Q: What does HISS give for amorphous InGaZnO4 containing an H_i defect (remark: a learned potential made the glass; not checked against measurements; in r2SCAN it would probably ionise first at some sites)?
A: The standard deviation over sites of the lowest single-hop barrier (charge -1, H moves among the metals) is 0.39 eV.